Crystal  Theory  Remark  Reaction energy with each species adsorbed separately [eV]
elementary step Nb(CH<sub>3</sub>O)<sub>5</sub>(ads) + H(ads) → Nb(CH<sub>3</sub>O)<sub>4</sub>(ads) + CH<sub>3</sub>OH(ads) on the Si-terminated (10-12) surface of NbSi<sub>2</sub>  rev-vdW-DF2  this method puts whole depositions too far uphill  0.79